Calculated properties

DFT-r2SCAN run on interstitial H in amorphous In-Hf oxide (In:Hf = 5:1), Fermi level at the conduction band minimum, against ½H2 (remark: a learned potential made the glass; the activation energy is too high, to judge by measurements on In-Ga-Zn oxides) finished: standard deviation over samples of the lowest formation energy plus long-range migration barrier (charge +1) = 0.06 eV
r2SCAN-D4//ωB97X-D3(BJ) run on the gas-phase protolysis Pt(CH3)3Cp + N2H4 → Pt(NH2NH)(CH3)2Cp + CH4 (remark: the same calculation in ωB97M-V missed its lab check on activation energies) finished: activation enthalpy at 298 K (from separated reactants, singlet path) = 144.3 kJ/mol